With r2SCAN+rVV10, we obtain for HfO2:Ho (Pca2₁, 6.25% cation-site substitution, 1.56% of O sites vacant for charge balance) (unstressed, a single quasi-random Hf30Ho2O63 supercell, uniform P reversal in which polar and spacer layers trade places) a mean displacement of the anion sublattice relative to the cation sublattice of 0.542 angstrom and an effective charge per anion over the polarization reversal path of -1.94 e. Calculations on Ti-substituted Pca2₁ HfO2, 12.5% of cation sites ((001) film, -2% biaxial strain, Hf28Ti4O64 SQS cell, homogeneous polarization switching with polar and spacer layers interchanged) with r2SCAN+rVV10 yield a mean displacement of the anion sublattice relative to the cation sublattice of 0.611 angstrom and an effective charge per anion over the polarization reversal path of -2.03 e. With r2SCAN+rVV10, we obtain for wurtzite-type ZnO with beryllium substituted on 8.33% of the cation sites (+2% biaxially strained (0001) film, disorder represented by a single Zn44Be4O48 SQS, concerted polarization flip through the flat-layered hexagonal structure) a mean displacement of the anion sublattice relative to the cation sublattice of 1.104 angstrom and an effective charge per anion over the polarization reversal path of -2.05 e. With r2SCAN+rVV10, we obtain for Sr,Ta-codoped polar orthorhombic HfO2 (Pca2₁) with 3.12% Sr and 6.25% Ta on the cation sites (unstressed, a single quasi-random Hf29Ta2SrO64 supercell, uniform P reversal in which polar and spacer layers trade places) a mean displacement of the anion sublattice relative to the cation sublattice of 0.574 angstrom and an effective charge per anion over the polarization reversal path of -1.95 e. With r2SCAN+rVV10, we obtain for Sr/Zr co-substituted wurtzite GaN with cation-site fractions of 25% Sr and 25% Zr (fully relaxed, one Ga24Sr12Zr12N48 SQS, uniform switching through the layered hexagonal (P6_3/mmc) structure) a mean displacement of the anion sublattice relative to the cation sublattice of 1.126 angstrom and an effective charge per anion over the polarization reversal path of -3.07 e. Calculations on polar orthorhombic (Pca21) ZrO2 with Sc on 6.25% of the cation sites and Cl on 3.12% of the anion sites (cell relaxed to zero stress, single Zr30Sc2O62Cl2 SQS, all units switched together via the tetragonal structure) with r2SCAN+rVV10 yield a mean displacement of the anion sublattice relative to the cation sublattice of 0.588 angstrom and an effective charge per anion over the polarization reversal path of -1.87 e. With r2SCAN+rVV10, we obtain for Mg/Ge co-substituted wurtzite AlN with cation-site fractions of 25% Mg and 25% Ge (fully relaxed, one Al24Mg12Ge12N48 SQS, uniform switching through the layered hexagonal (P6_3/mmc) structure) a mean displacement of the anion sublattice relative to the cation sublattice of 1.205 angstrom and an effective charge per anion over the polarization reversal path of -2.99 e. With r2SCAN+rVV10, we obtain for polar orthorhombic (Pca21) ZrO2 with Ti on 12.5% of the cation sites ((001) film at -2% biaxial strain, one quasi-random Zr28Ti4O64 cell, uniform polarization reversal with oxygen crossing the cation planes, through Pbcm) a mean displacement of the anion sublattice relative to the cation sublattice of 0.668 angstrom and an effective charge per anion over the polarization reversal path of -1.96 e. With r2SCAN+rVV10, we obtain for polar orthorhombic (Pca21) HfO2 with Y on 6.25% of the cation sites and Mo on 3.12% of the cation sites (stress-free, one quasi-random Hf29Y2MoO64 cell, uniform polarization reversal with the polar and spacer layers swapping roles) a mean displacement of the anion sublattice relative to the cation sublattice of 0.570 angstrom and an effective charge per anion over the polarization reversal path of -1.96 e. With r2SCAN+rVV10, we obtain for polar orthorhombic (Pca21) HfO2 with La on 12.5% of the cation sites and compensating vacancies on 3.12% of the O sites, with the dopants clustered on neighbouring sites (stress-free, Hf28La4O62 cell, uniform polarization reversal with oxygen crossing the cation planes, through Pbcm) (remark: the polar phase is strongly distorted) a mean displacement of the anion sublattice relative to the cation sublattice of 0.902 angstrom and an effective charge per anion over the polarization reversal path of -2.00 e. Calculations on Y,P-codoped polar orthorhombic Hf0.5Zr0.5O2 (Pca2₁) with 3.12% Y and 3.12% P on the cation sites (unstressed, a single quasi-random Hf15Zr15YPO64 supercell, uniform P reversal in which polar and spacer layers trade places) with r2SCAN+rVV10 yield a mean displacement of the anion sublattice relative to the cation sublattice of 0.523 angstrom and an effective charge per anion over the polarization reversal path of -1.93 e. With r2SCAN+rVV10, we obtain for HfO2:Ba (Pca2₁, 6.25% cation-site substitution, 3.12% of O sites vacant for charge balance) ((111) epitaxial film, biaxial strain of -2%, alloy modelled by one Hf30Ba2O62 SQS, spatially uniform switching by oxygen transit through the metal planes, via Pbcm) a mean displacement of the anion sublattice relative to the cation sublattice of 0.603 angstrom and an effective charge per anion over the polarization reversal path of -2.06 e.